Simulation summary

compound	space group	theory	remark	formation energy from the elements [eV/atom]
Co3Cu7	C2/m	r²SCAN	doubtful: it includes the strain energy of another functional's geometry	0.15